Simulation summary

DFT (r2SCAN) run on ZnBeSe2 (Pna21), at 300 K finished: a-axis κph within one 100 nm crystallite = 5.7 W m-1 K-1, lattice thermal conductivity along the b axis within a single 100 nm grain = 6.1 W m-1 K-1, lattice thermal conductivity along the c axis within a single 100 nm grain = 6.4 W m-1 K-1
r2SCAN+rVV10 run on potassium copper sulfide KCuS (Pnma, no. 62), temperature: 300 K finished: a-axis κph within one 100 nm crystallite = 0.88 W m-1 K-1, lattice thermal conductivity along the b axis within a single 100 nm grain = 2.3 W m-1 K-1, lattice thermal conductivity along the c axis within a single 100 nm grain = 0.90 W m-1 K-1
DFT (r2SCAN) run on AlTaO4 (aluminum tantalate) (P2_1/c, no. 14), temperature: 300 K finished: a-axis κph within one 100 nm crystallite = 5.8 W m-1 K-1, lattice thermal conductivity along the b axis within a single 100 nm grain = 6.2 W m-1 K-1, lattice thermal conductivity along the c axis within a single 100 nm grain = 8.8 W m-1 K-1
DFT (r2SCAN) run on calcium palladium telluride CaPdTe (P6_3/mmc, no. 194), temperature: 300 K finished: a-axis κph within one 100 nm crystallite = 1.1 W m-1 K-1, lattice thermal conductivity along the b axis within a single 100 nm grain = 1.1 W m-1 K-1, lattice thermal conductivity along the c axis within a single 100 nm grain = 0.67 W m-1 K-1
r2SCAN+U run on BiVO(PO4) (P-1, no. 2), temperature: 300 K finished: a-axis κph within one 100 nm crystallite = 2.9 W m-1 K-1, lattice thermal conductivity along the b axis within a single 100 nm grain = 3.6 W m-1 K-1, lattice thermal conductivity along the c axis within a single 100 nm grain = 3.2 W m-1 K-1
DFT (r2SCAN) run on 2H-silver gallium oxide, temperature: 600 K finished: a-axis κph within one 100 nm crystallite = 7.4 W m-1 K-1, lattice thermal conductivity along the b axis within a single 100 nm grain = 7.4 W m-1 K-1, lattice thermal conductivity along the c axis within a single 100 nm grain = 8.1 W m-1 K-1
DFT (r2SCAN) run on Cu4ZnFeGe2S8 (Amm2, no. 38), temperature: 600 K finished: a-axis κph within one 100 nm crystallite = 2.4 W m-1 K-1, lattice thermal conductivity along the b axis within a single 100 nm grain = 2.4 W m-1 K-1, lattice thermal conductivity along the c axis within a single 100 nm grain = 2.1 W m-1 K-1
DFT (r2SCAN) run on La3FeGaS7 (P63), at 300 K finished: a-axis κph within one 100 nm crystallite = 0.61 W m-1 K-1, lattice thermal conductivity along the b axis within a single 100 nm grain = 0.61 W m-1 K-1, lattice thermal conductivity along the c axis within a single 100 nm grain = 0.99 W m-1 K-1
DFT (r2SCAN) run on zinc platinum oxide ZnPt3O6 (Cmmm, no. 65), temperature: 600 K finished: a-axis κph within one 100 nm crystallite = 5.5 W m-1 K-1, lattice thermal conductivity along the b axis within a single 100 nm grain = 5.0 W m-1 K-1, lattice thermal conductivity along the c axis within a single 100 nm grain = 7.8 W m-1 K-1
DFT (r2SCAN) run on lanthanum hafnium selenide La2HfSe5 (Pnma, no. 62), temperature: 300 K finished: a-axis κph within one 100 nm crystallite = 0.82 W m-1 K-1, lattice thermal conductivity along the b axis within a single 100 nm grain = 1.4 W m-1 K-1, lattice thermal conductivity along the c axis within a single 100 nm grain = 1.1 W m-1 K-1
DFT (r2SCAN) run on MgZr(BO3)2 (R-3), at 600 K finished: a-axis κph within one 100 nm crystallite = 4.2 W m-1 K-1, lattice thermal conductivity along the b axis within a single 100 nm grain = 4.2 W m-1 K-1, lattice thermal conductivity along the c axis within a single 100 nm grain = 2.9 W m-1 K-1
r2SCAN+rVV10 run on BeI2 (I41/acd), at 300 K finished: a-axis κph within one 100 nm crystallite = 0.52 W m-1 K-1, lattice thermal conductivity along the b axis within a single 100 nm grain = 0.52 W m-1 K-1, lattice thermal conductivity along the c axis within a single 100 nm grain = 0.73 W m-1 K-1
r2SCAN+rVV10 run on BaSrMgAsP (Cmc2_1, no. 36), temperature: 600 K finished: a-axis κph within one 100 nm crystallite = 1.6 W m-1 K-1, lattice thermal conductivity along the b axis within a single 100 nm grain = 0.80 W m-1 K-1, lattice thermal conductivity along the c axis within a single 100 nm grain = 1.0 W m-1 K-1
r2SCAN+rVV10 run on Sr3AlP3 (Pnma), at 300 K finished: a-axis κph within one 100 nm crystallite = 1.1 W m-1 K-1, lattice thermal conductivity along the b axis within a single 100 nm grain = 3.2 W m-1 K-1, lattice thermal conductivity along the c axis within a single 100 nm grain = 1.3 W m-1 K-1
r2SCAN+rVV10 run on Rb3Sc3HfSe8 (R-3m), at 600 K finished: a-axis κph within one 100 nm crystallite = 1.0 W m-1 K-1, lattice thermal conductivity along the b axis within a single 100 nm grain = 1.0 W m-1 K-1, lattice thermal conductivity along the c axis within a single 100 nm grain = 0.56 W m-1 K-1
DFT (r2SCAN) run on beryl (Be3Al2Si6O18), temperature: 600 K finished: a-axis κph within one 100 nm crystallite = 4.6 W m-1 K-1, lattice thermal conductivity along the b axis within a single 100 nm grain = 4.6 W m-1 K-1, lattice thermal conductivity along the c axis within a single 100 nm grain = 6.2 W m-1 K-1
r2SCAN+rVV10 run on AlSiSe3 (P-31m), at 300 K finished: a-axis κph within one 100 nm crystallite = 6.8 W m-1 K-1, lattice thermal conductivity along the b axis within a single 100 nm grain = 6.8 W m-1 K-1, lattice thermal conductivity along the c axis within a single 100 nm grain = 0.78 W m-1 K-1
r2SCAN+rVV10 run on AcPaS4 (P4/mmm), at 600 K finished: a-axis κph within one 100 nm crystallite = 2.2 W m-1 K-1, lattice thermal conductivity along the b axis within a single 100 nm grain = 2.2 W m-1 K-1, lattice thermal conductivity along the c axis within a single 100 nm grain = 1.3 W m-1 K-1
DFT (r2SCAN) run on YAlTiO5 (Pbam), at 600 K finished: a-axis κph within one 100 nm crystallite = 2.6 W m-1 K-1, lattice thermal conductivity along the b axis within a single 100 nm grain = 3.9 W m-1 K-1, lattice thermal conductivity along the c axis within a single 100 nm grain = 3.7 W m-1 K-1
r2SCAN+U run on Ba4NiSbO8 (Cmmm, no. 65), temperature: 300 K finished: a-axis κph within one 100 nm crystallite = 3.6 W m-1 K-1, lattice thermal conductivity along the b axis within a single 100 nm grain = 2.3 W m-1 K-1, lattice thermal conductivity along the c axis within a single 100 nm grain = 3.7 W m-1 K-1
r2SCAN+U run on Tb2NiMnO6 (P21/c), at 300 K finished: a-axis κph within one 100 nm crystallite = 4.2 W m-1 K-1, lattice thermal conductivity along the b axis within a single 100 nm grain = 4.2 W m-1 K-1, lattice thermal conductivity along the c axis within a single 100 nm grain = 4.4 W m-1 K-1
DFT (r2SCAN) run on SrAl2As2O7 (R32, no. 155), temperature: 600 K finished: a-axis κph within one 100 nm crystallite = 2.2 W m-1 K-1, lattice thermal conductivity along the b axis within a single 100 nm grain = 2.2 W m-1 K-1, lattice thermal conductivity along the c axis within a single 100 nm grain = 1.6 W m-1 K-1
DFT (r2SCAN) run on magnesium iridium tantalum oxide MgIrTaO6 (P4_2nm, no. 102), temperature: 300 K finished: a-axis κph within one 100 nm crystallite = 5.7 W m-1 K-1, lattice thermal conductivity along the b axis within a single 100 nm grain = 5.7 W m-1 K-1, lattice thermal conductivity along the c axis within a single 100 nm grain = 4.6 W m-1 K-1
DFT (r2SCAN) run on Ca2Pd3O8 (C2/m), at 300 K finished: a-axis κph within one 100 nm crystallite = 6.3 W m-1 K-1, lattice thermal conductivity along the b axis within a single 100 nm grain = 12 W m-1 K-1, lattice thermal conductivity along the c axis within a single 100 nm grain = 12 W m-1 K-1